crystal & space group & method & result \\
\hline
MgRh4Sn6 & I-42m & DFT (r2SCAN) & average Bader charge of Mg 1.57 e; average Bader charge of Rh -1.00 e; average Bader charge of Sn 0.41 e \\
ScVP & P4/nmm & DFT (r2SCAN) & average Bader charge of Sc 1.41 e; average Bader charge of V 0.64 e; average Bader charge of P -2.05 e \\
InHCl & I4/mmm, tetragonal & r2SCAN+rVV10 & average Bader charge of In 0.76 e; average Bader charge of H -0.02 e; average Bader charge of Cl -0.74 e \\
Tl3PmY2S6 & C2/m, monoclinic & r2SCAN+rVV10 & average Bader charge of Tl 0.61 e; average Bader charge of Pm 1.94 e; average Bader charge of Y 2.02 e; average Bader charge of S -1.30 e \\
Y4AlSiO8N & P2_1/c, monoclinic & DFT (r2SCAN) & average Bader charge of Y 2.25 e; average Bader charge of Al 2.54 e; average Bader charge of Si 3.28 e; average Bader charge of O -1.57 e; average Bader charge of N -2.28 e \\
Ti3GaC & Pmmm & DFT (r2SCAN) & average Bader charge of Ti 1.16 e; average Bader charge of Ga -1.27 e; average Bader charge of C -2.22 e \\
NbCo2Pd & P4/mmm, tetragonal & DFT (r2SCAN) & average Bader charge of Nb 1.29 e; average Bader charge of Co -0.24 e; average Bader charge of Pd -0.80 e \\
Ti2FeIr2CuAl2 & P-4m2 & DFT (r2SCAN) & average Bader charge of Ti 1.47 e; average Bader charge of Fe -0.50 e; average Bader charge of Ir -2.85 e; average Bader charge of Cu -0.55 e; average Bader charge of Al 1.90 e \\
LaRhCuAl5 & Imm2, orthorhombic & DFT (r2SCAN) & average Bader charge of La 1.47 e; average Bader charge of Rh -4.13 e; average Bader charge of Cu -2.79 e; average Bader charge of Al 1.09 e \\
Ho3Rh3Ga8 & Immm, orthorhombic & DFT (r2SCAN) & average Bader charge of Ho 1.60 e; average Bader charge of Rh -0.97 e; average Bader charge of Ga -0.23 e \\
Cu4W3MoO16 & P1, triclinic & r2SCAN+U & average Bader charge of Cu 1.33 e; average Bader charge of W 3.17 e; average Bader charge of Mo 2.88 e; average Bader charge of O -1.11 e \\
CuNiF6 & R-3 & r2SCAN+U & average Bader charge of Cu 1.80 e; average Bader charge of Ni 1.93 e; average Bader charge of F -0.62 e \\
Sc8GeSe4S3 & R-3m & DFT (r2SCAN) & average Bader charge of Sc 1.61 e; average Bader charge of Ge -2.00 e; average Bader charge of Se -1.46 e; average Bader charge of S -1.69 e \\
HgBiSb & C2/m & r2SCAN+rVV10 & average Bader charge of Hg -0.09 e; average Bader charge of Bi 0.31 e; average Bader charge of Sb -0.22 e \\
Sr2Ca & I4/mmm, tetragonal & DFT (r2SCAN) & average Bader charge of Sr 0.49 e; average Bader charge of Ca -0.97 e \\
magnesium sulfite (MgSO3) & Pnma, orthorhombic & DFT (r2SCAN) & average Bader charge of Mg 1.78 e; average Bader charge of S 2.60 e; average Bader charge of O -1.46 e \\
CsNa3I4 & Cmmm, orthorhombic & r2SCAN+rVV10 & average Bader charge of Cs 0.78 e; average Bader charge of Na 0.88 e; average Bader charge of I -0.85 e \\
PtAg3Au4 & I4/mmm, tetragonal & DFT (r2SCAN) & average Bader charge of Pt -0.21 e; average Bader charge of Ag 0.26 e; average Bader charge of Au -0.14 e \\
HoRh6Ge4 & P-6m2, hexagonal & DFT (r2SCAN) & average Bader charge of Ho 1.73 e; average Bader charge of Rh -0.47 e; average Bader charge of Ge 0.28 e \\
La3Pd2Ga9 & Immm, orthorhombic & DFT (r2SCAN) & average Bader charge of La 1.41 e; average Bader charge of Pd -0.79 e; average Bader charge of Ga -0.30 e \\
La2Fe2Al & Cmmm, orthorhombic & DFT (r2SCAN) & average Bader charge of La 1.13 e; average Bader charge of Fe -0.80 e; average Bader charge of Al -0.67 e \\
CaMg(TeO3)2 & C2/c, monoclinic & DFT (r2SCAN) & average Bader charge of Ca 1.62 e; average Bader charge of Mg 1.76 e; average Bader charge of Te 2.33 e; average Bader charge of O -1.34 e \\
Ag3OsCl2F6 & C2/m & DFT (r2SCAN) & average Bader charge of Ag 0.70 e; average Bader charge of Os 2.71 e; average Bader charge of Cl -0.54 e; average Bader charge of F -0.62 e \\
SrGeOS & Pbcm & DFT (r2SCAN) & average Bader charge of Sr 1.56 e; average Bader charge of Ge 1.08 e; average Bader charge of O -1.36 e; average Bader charge of S -1.28 e \\
NaB12CP & Ima2, orthorhombic & DFT (r2SCAN) & average Bader charge of Na 0.85 e; average Bader charge of B 0.12 e; average Bader charge of C -2.01 e; average Bader charge of P -0.34 e \\
mercury sulfide (HgS) & Pmn2_1, orthorhombic & r2SCAN+rVV10 & average Bader charge of Hg 0.59 e; average Bader charge of S -0.59 e \\
Tl3Ba2US6 & C2/m & r2SCAN+rVV10 & average Bader charge of Tl 0.58 e; average Bader charge of Ba 1.48 e; average Bader charge of U 2.16 e; average Bader charge of S -1.14 e \\
Sr2MgAg2 & C2/m, monoclinic & DFT (r2SCAN) & average Bader charge of Sr 1.27 e; average Bader charge of Mg 1.05 e; average Bader charge of Ag -1.79 e \\
Sr2Pd4ZnGe3 & P-4m2, tetragonal & DFT (r2SCAN) & average Bader charge of Sr 1.42 e; average Bader charge of Pd -0.72 e; average Bader charge of Zn 0.24 e; average Bader charge of Ge -0.06 e \\
lithium thioantimonate (Li3SbS4) & Pmn2_1, orthorhombic & DFT (r2SCAN) & average Bader charge of Li 0.89 e; average Bader charge of Sb 1.71 e; average Bader charge of S -1.09 e \\
Sr8Fe2Ru2O13 & C2/m, monoclinic & r2SCAN+U & average Bader charge of Sr 1.56 e; average Bader charge of Fe 1.75 e; average Bader charge of Ru 0.86 e; average Bader charge of O -1.36 e \\
La5AsS5 & C2/m & r2SCAN+rVV10 & average Bader charge of La 1.74 e; average Bader charge of As -1.77 e; average Bader charge of S -1.39 e \\